Calculations on the reaction Mo(PhEt)2 → Mo(PhEt)* + PhEt* (Mo(PhEt)2 = bis(ethylbenzene)molybdenum) on pristine (100) surface of TiN (1.16 nm² slab cell, gas phase at 10 Pa) with transition-state theory on optB88-vdW//r²SCAN+rVV10 (remark: r2SCAN+rVV10 missed its lab check on sticking probabilities; a by-product's leaving isn't counted; a structure isn't fully relaxed; crowded by its periodic images; from a constrained structure, not a true saddle; with estimated vibrations) yield a log10 of the net rate per site in s⁻¹ at 150 °C, ignoring competing reactions of -0.4, a log10 of the net rate per site in s⁻¹ at 250 °C, ignoring competing reactions of 0.1, a log10 of the net rate per site in s⁻¹ at 350 °C, ignoring competing reactions of -0.2 and a log10 of the net rate per site in s⁻¹ at 450 °C, ignoring competing reactions of -0.3.

Calculations on the reaction HfCl4 → HfCl3* + Cl* at a full inhibitor layer of 2,2,6,6-tetramethyl-3,5-heptanedione (enol) (bound by Hthd → C11H19O2* + ½ H2; 1.9 per nm²) on clean Ru(0001) surface (1.57 nm² slab cell, gas phase at 10 Pa) with transition-state theory on r²SCAN+rVV10 (remark: not checked against measurements; a higher saddle may lie on the way; other bonds change too; the inhibitors move aside, over an unknown barrier; with estimated vibrations) yield a log10 of the net rate per site in s⁻¹ at 150 °C, ignoring competing reactions of 4.2, a log10 of the net rate per site in s⁻¹ at 250 °C, ignoring competing reactions of 4.1 and a log10 of the net rate per site in s⁻¹ at 350 °C, ignoring competing reactions of 4.1.

With transition-state theory on r²SCAN+rVV10, we obtain for the reaction [C6H13S]* + HfCl4 → Cl* + [C6H13S]HfCl3 at a full inhibitor layer of hexanethiol (bound by HexSH → C6H13S* + ½ H2; 6.1 per nm²), less one molecule per cell, on clean W(110) surface (1.48 nm² slab cell, gas phase at 10 Pa) (remark: not checked against measurements; from a constrained structure, not a true saddle; the reference layer relaxed to a lower form; the top may be a constrained point on the way into the layer; with estimated vibrations) a log10 of the net rate per site in s⁻¹ at 150 °C, ignoring competing reactions of -21.8, a log10 of the net rate per site in s⁻¹ at 250 °C, ignoring competing reactions of -16.4 and a log10 of the net rate per site in s⁻¹ at 350 °C, ignoring competing reactions of -13.2.

With transition-state theory on ωB97M-V//r²SCAN+rVV10, we obtain for the reaction MoH(C5H5)2* + H2 → MoH2(C5H5)2* + H* (with that H on an atom that held the fragment) on amorphous SiO2 with 4.1 OH per nm², carrying the product of O-H* + MoCp2H2 → O-MoH(C5H5)2* + H2 (1.45 nm² slab cell, gas phase at 10 Pa) (remark: not checked against measurements; a by-product's leaving isn't counted; a product has no bond to the surface, and might desorb; an approximate top, which may be no true saddle; one patch of a glass that a learned potential made; other bonds change too; the precursor's own reaction is doubtful; the product can fall back, so it assumes a further step that takes 1 s; the slab has a lower form) a log10 of the net rate per site in s⁻¹ at 150 °C, ignoring competing reactions of -10.7, a log10 of the net rate per site in s⁻¹ at 250 °C, ignoring competing reactions of -9.0, a log10 of the net rate per site in s⁻¹ at 350 °C, ignoring competing reactions of -9.2 and a log10 of the net rate per site in s⁻¹ at 450 °C, ignoring competing reactions of -9.5.